PBEsol gives Na2SeS (space group P63mc) (+1.6% biaxial strain in the (10-10) plane) a hole effective mass (harmonic mean over directions) of 0.623 m₀, an elastic strain energy of 1.328 meV atom⁻¹ and an average in-plane normal stress (+ tensile, − compressive) of 0.697 GPa. OFR2 gives triclinic AgInSe$_2$ (silver indium diselenide) (space group No. 1) (remark: doubtful: it includes the strain energy of another functional's geometry) a formation enthalpy of -0.41 eV per atom. In the lab, AgInSe2 (I-42d) shows a formation enthalpy of -241.8 kJ/mol. r²SCAN gives tetragonal Rh2USi2 (space group #129) (remark: doubtful) an optical reflectivity at a wavelength of 589 nm of 51.28 %, a RI at 589 nm of 2.855, an Im(ñ) at 589 nm of 2.929, a RI at 193 nm of 2.026 and an Im(ñ) at 193 nm of 1.799. r²SCAN predicts that brownmillerite Sr2In2O5 (space group Ima2) (+0.8% biaxial strain in the (100) plane) has an elastic strain energy of 0.876 meV atom⁻¹ and an average in-plane normal stress (+ tensile, − compressive) of 1.290 GPa. PET-OMAD-S (machine-learned potential) predicts that tetragonal Pd$_5$Au (space group No. 123) (remark: without LO-TO splitting) has a highest Γ-point phonon frequency of 223 cm-1. evGW0@r2SCAN predicts that TeAsCl (space group C2/m) has a calculated E$_g$ of 0.95 eV. r2SCAN+D3(BJ) gives Sb3InTe6 (space group R-3m) (R-3m order with 17% unlike pairs) an atomic volume of 32.4 Å³ per atom. r²SCAN predicts that Gd6UO12 (space group R-3) has a hole effective mass (harmonic mean over directions) of 2.106 m₀ and a maximum site-projected spin moment of 6.746 μB. HSE06+D3(BJ) gives C2H9N11O8 (space group C2/c) (at 0.5 GPa) a calculated E$_g$ of 4.63 eV. PET-OMAD-S (machine-learned potential) gives orthorhombic Pd$_5$Cu (space group No. 65) (+0.75% biaxial strain in the (001) plane) an atomic volume of 14.1 Å³ per atom. SevenNet-l3i5 (machine-learned potential) predicts that MnV5Cr2 (space group I4/mmm) has a formation enthalpy of -0.16 eV per atom. PET-OMat-S (machine-learned potential) gives orthorhombic Ta$_3$Nb$_2$C$_5$ (space group No. 71) a bulk modulus K of 304 GPa.